{"compound": "Zr2Ge", "space_group": "P4/nmm", "method": "TM", "enthalpy of formation [eV/atom]": -0.8}
{"compound": "GeSi6C", "space_group": "Amm2", "method": "DFT-LDA", "enthalpy of formation [eV/atom]": 0.2}